OsScCaO6 [#163]
functional: DFT-r2SCAN
cell volume per atom: 13.0 Å³ per atom

Al5Ba5Sb [#187]
functional: DFT-r2SCAN
modulus of rigidity: 21.1 GPa
Young's modulus E: 51.9 GPa
Poisson's ratio ν: 0.23
density: 4.40 g/cm^3
inverse volume compressibility: 31.8 GPa
Ranganathan–Ostoja-Starzewski anisotropy index: 0.13

SrTe3S6 [#36]
functional: r2SCAN+rVV10
density: 4.21 g/cm^3

SnLaTe [#139]
functional: r2SCAN+rVV10
ε1 at 633 nm: 3.2
imaginary part of the dielectric function at 633 nm: 5.6

Pd3RhZr8 [#123]
functional: DFT-r2SCAN
ε1 at 633 nm: -5.0
imaginary part of the dielectric function at 633 nm: 28

AuTi3O [#221]
functional: DFT-r2SCAN
remark: metallic, and in good metals electrons carry most of the heat
bulk-to-shear modulus ratio: 2.17
longitudinal wave speed cL: 5.83 km/s
transverse wave speed cT: 3.12 km/s
average speed of sound: 3.48 km/s
Debye characteristic temperature: 431 K
κL,min: 1.2 W/m-K

Ni2MgO3 [#164]
functional: r2SCAN+U
me*: 2.00 mₑ

PtC8H12S4 [#2]
functional: r2SCAN+rVV10
occupation n_5d per Pt atom: 8.5
Pt 5d-band center vs. VBM (occupied states): -3.44 eV
occupation n_2p per C atom: 3.2
occupation n_1s per H atom: 0.6
H 1s-band center vs. VBM (occupied states): -5.76 eV
occupation n_3p per S atom: 4.2